Calculated properties

DFT (r2SCAN) gives Er2Mo2C3 in C2/m an energy of formation of -0.50 eV/atom.
r²SCAN+rVV10 predicts that the (401) surface of InGa2Te3 in C2/m has a surface energy of 0.25 J/m2.
r²SCAN+rVV10 gives monoclinic Ag<sub>2</sub>CdSiS<sub>4</sub>(10-1) in Pc, #7 a surface energy of 0.55 J/m2.
strained cells' levels (r²SCAN, without spin-orbit coupling) gives cubic Sc<sub>4</sub>C<sub>3</sub> in I-43d, #220 (temperature: 900, bands: hse06, carriers: electrons, doping: 19) an electrons' deformation potential of 3.7 eV.
r²SCAN+rVV10 predicts that orthorhombic YAlSe<sub>3</sub> in Cmcm, #63 has a net moment of 0.00 μB/atom.
r²SCANh gives Ti2SnO6 in P42/mnm a volume of 10.8 Å³/atom.
Meep, on r²SCAN+rVV10 predicts that orthorhombic CaPtP in Pmc2<sub>1</sub>, #26 has a wire-grid extinction ratio at 365 nm of 24.5 dB and a wire-grid transmittance at 365 nm of 66 %.
r²SCAN, from the optical spectrum predicts that Y3Au7Si4 in C2/m has a plasma energy of the free electrons of 3.56 eV.
hybrid DFT (HSE06) gives monoclinic La<sub>3</sub>YSc<sub>4</sub>O<sub>12</sub> in Pm, #6 an energy of formation of -3.67 eV/atom.
DFT-PBEsol gives monoclinic Pb<sub>2</sub>O<sub>3</sub> in P2<sub>1</sub>/c, #14 a highest zone-centre line's slope with pressure of 7.53 cm⁻¹ per GPa, a highest zone-centre line's Grüneisen parameter of 1.05, a highest Raman-active line's slope with pressure of 7.53 cm⁻¹ per GPa, a least Grüneisen parameter of a zone-centre line above 50 cm⁻¹ of -0.69, a bulk modulus under hydrostatic pressure of 76 GPa and a highest vibration at Γ, without the longitudinal shift of 546 cm⁻¹.
DFT (r2SCAN) gives orthorhombic WGe<sub>2</sub> in Pnma, #62 a root-mean-square Fermi velocity of 3.77 10⁵ m/s, a plasma frequency along a of 1.47 eV, a plasma frequency along b of 1.81 eV and a plasma frequency along c of 1.59 eV.
DFT (LDA) gives RhAs in Pnma an energy of formation of -0.51 eV/atom.
DFT (r2SCAN) gives orthorhombic Mn<sub>2</sub>Pd<sub>5</sub>Zn(201) in Pbam, #55 a work function of 4.59 eV.
DFT (r2SCAN) predicts that Ag2ZnSiSe4 in Pc has an energy of formation of -0.47 eV/atom.
hybrid DFT (HSE06) gives triclinic Ca<sub>3</sub>Mg<sub>5</sub>Si<sub>8</sub>O<sub>24</sub> in P1, #1 a net moment of 0.00 μB/atom.
hybrid DFT (HSE06) predicts that monoclinic LaMoN<sub>3</sub> in C2/c, #15 has a calculated least direct gap of 3.10 eV.
DD-r²SCANH with spin-orbit coupling gives orthorhombic Ag<sub>3</sub>Pb<sub>2</sub>Cl<sub>7</sub> in Cmc2<sub>1</sub>, #36 a calculated band gap of 3.97 eV.
DFT (r2SCAN) gives tetragonal Ta<sub>3</sub>Cu in P4/mmm, #123 an energy of formation of 0.09 eV/atom.
DFT (r2SCAN) predicts that monoclinic AlTi<sub>2</sub>O<sub>5</sub> in C2/m, #12 (remark: the magnetic order is undecided) has a largest atomic moment of 0.42 μB, a magnetisation of 0.13 T, a size of the spin polarisation at Fermi level of 100 % and a lead of parallel spins over the best other order of 0.0 meV per magnetic atom.
r²SCAN+rVV10 predicts that rhombohedral SrSn<sub>3</sub>S<sub>4</sub> in R-3m, #166 has a bulk modulus of 60 GPa.
r²SCANh predicts that trigonal BaBi<sub>2</sub>O<sub>6</sub> in P-31m, #162 has a net moment of 0.00 μB/atom.
DFT (r2SCAN) predicts that orthorhombic DyPtSi in Pnma, #62 has a phonon-limited resistivity at 300 K along the best direction in r2SCAN of 23.40 μΩ cm.
perturbation theory (r²SCAN) gives tetragonal LaCdAsO in P4/nmm, #129 an electronic permittivity, as AMSET was given it of 9.1.
r²SCAN+U gives monoclinic NaCrO(AsO<sub>4</sub>) in C2/c, #15 (remark: the magnetic order is undecided) a largest atomic moment of 1.79 μB, a magnetisation of 0.26 T, a size of the spin polarisation at Fermi level of 100 % and a lead of parallel spins over the best other order of 0.0 meV per magnetic atom.